First-principles data

Calculations on rhombohedral ordered ScIn0.5Ga0.5O3 (space group R3, #146) (ordered R3 structure with 12% unlike-atom pairs) with PBE0 (remark: doubtful: it includes the strain energy of another functional's geometry) yield a total energy with respect to the R3 configuration with 100% unlike-atom pairs of -4.806 meV atom⁻¹.